Co on Si's site near the interface of pseudomorphic Si0.75Ge0.25 on Si(001), distance from interface 1 into Si0.75Ge0.25 = 2.1 Å, 4 bonds to Si
functional: HSE06
remark: one site in one model; one charge is only metastable; a lower electronic state wasn't relaxed; not converged with the cell's size
vertical level above valence band of Si0.75Ge0.25 (charge +1 to 0): -0.02 eV
relaxation energy after the vertical transition (charge +1 to 0): 0.22 eV
mass-weighted displacement ΔQ between the charge states (+1/0): 2.3 amu^½ Å

extra germanium atom in an interstitial position near the boundary between HfO2/SiO2 and the (001) face of Si0.75Ge0.25 strained to match silicon, 2.3 Å into the amorphous SiO2 from interface 4, the lower (001) face of Si0.75Ge0.25 against SiO2, bonded to 3 O at charge +2, bonded to 1 H + 1 O + 1 Si at charge 0
functional: HSE06
remark: one site in one model; one charge is only metastable; the defect moves or rebonds away from this site; this method missed its lab check; includes rebonding
vertical level above valence band of Si0.75Ge0.25 (charge +1 to 0): 1.14 eV
relaxation energy after the vertical transition (charge +1 to 0): 1.91 eV
mass-weighted displacement ΔQ between the charge states (+1/0): 14.1 amu^½ Å

interstitial H near the interface of nitrided SiO2 on Si0.75Ge0.25(110) strained to Si, 9.5 Å into the Si0.75Ge0.25 from interface 1, 2 Si neighbours at charge +1, 1 Si at charge -1
functional: HSE06
remark: one site in one model; a metastable level; this method missed its lab check; includes rebonding
vertical level above valence band of Si0.75Ge0.25 (charge -1 to 0): 0.02 eV
relaxation energy after the vertical transition (charge -1 to 0): 0.25 eV
mass-weighted displacement ΔQ between the charge states (0/-1): 6.1 amu^½ Å